Compound & System & Functional & Remark & Share of the named motion in the band [%] \\
\hline
hydroxylated α-cristobalite SiO2(101) (single silanols, 4.9 OH/nm²) & band of the twist of CH2 bonded to C and Mo (mixed with the rock of CH3 bonded to C; one mode per cell) at the reacting site after the step O-MoCl4* + BEt3 → O-MoEtCl3* + BEt2Cl (earlier: MoCl5 binds at O-H and loses Cl as HCl), 1.6 nm² cell & r2SCAN+rVV10 & the product may have lower forms & 49 \\